DFT results

Zn2MgO3 (P21, monoclinic), V_{Mg}^0, pure-element reservoirs, 24-atom supercell by MACE-MPA-0+D3(BJ) (machine-learned potential) → E_f 7.60 eV
InCuPI (I212121, orthorhombic), V_{Cu}^0, pure-element reservoirs, 32-atom supercell by DFT (PBEsol) → E_f 0.74 eV